| compound | system | functional | remark | result |
|---|---|---|---|---|
| a-In-Ga-Zn-O (In:Ga:Zn = 3:1:2) containing an H_i defect | model 3 (168 atoms/cell), Fermi level at EC, reservoir ½H2 | DD-PBE0 | a learned potential made the glass; the activation energy is too high, to judge by measurements; corrected for the glass's own relaxation | E_f + Em (lowest formation energy, long-range migration barrier), q = +1 0.45 eV |
| low-density a-InGaZnO4 containing one V_O, ρ = 5.24 g cm⁻³ | model 6 (168 atoms/cell), Fermi level at EC, reservoir ½O2 | DD-PBE0 | a learned potential made the glass; not checked against measurements; corrected for the glass's own relaxation | E_f + Em (lowest formation energy, long-range migration barrier), q = +2 5.70 eV |
| interstitial H in amorphous Ga2O3 | 180-atom sample no. 8, Fermi level at the conduction band minimum, against ½H2 | r²SCAN | a learned potential made the glass; the activation energy is too high, to judge by measurements | E_f + Em (lowest formation energy, long-range migration barrier), q = +1 1.00 eV |
| V_O in amorphous In-Zn-O (In:Zn = 1:3 at. ratio) | model 4 (153 atoms/cell), Fermi level at EC, reservoir ½O2 | r²SCAN | a learned potential made the glass; not checked against measurements | E_f + Em (lowest formation energy, long-range migration barrier), q = +2 2.99 eV |
| interstitial H in non-crystalline In-Zn oxide of metal ratio In:Zn = 2:1 | model 1 (168 atoms/cell), Fermi level at EC, reservoir ½H2 | HSE06 (relaxed in HSE06) | a learned potential made the glass; the activation energy is too high, to judge by measurements; the highest saddle's energy is only estimated | E_f + Em (lowest formation energy, long-range migration barrier), q = +1 -0.13 eV |
| a-In-Ga-Zn-O (In:Ga:Zn = 10:1:1) containing an H_i defect | model 3 (177 atoms/cell), Fermi level at EC, reservoir ½H2 | r²SCAN | a learned potential made the glass; the activation energy is too high, to judge by measurements | E_f + Em (lowest formation energy, long-range migration barrier), q = +1 -0.43 eV |
| an O vacancy in amorphous In2O3 | 180-atom sample no. 6, Fermi level at the conduction band minimum, against ½O2 | DD-PBE0 | a learned potential made the glass; not checked against measurements; the highest saddle's energy is only estimated; corrected for the glass's own relaxation | E_f + Em (lowest formation energy, long-range migration barrier), q = +2 2.92 eV |
| interstitial H in amorphous In-Ga-Zn oxide (In:Ga:Zn = 2:1:3) | 162-atom sample no. 3, Fermi level at the conduction band minimum, against ½H2 | HISS | a learned potential made the glass; the activation energy is too high, to judge by measurements | E_f + Em (lowest formation energy, long-range migration barrier), q = +1 0.65 eV |